First-principles data

## Sr₂Ru₄Si₂AsP (space group #38)
r2SCAN meta-GGA results
average volume per atom: 18 Å³/atom

## Nb6Cr (space group C2/m), +1% uniaxial strain along [100]
SevenNet-l3i5 (machine-learned potential) results
energy relative to the unstrained structure: 0.349 meV atom⁻¹
uniaxial stress (+ tensile, − compressive): 0.626 GPa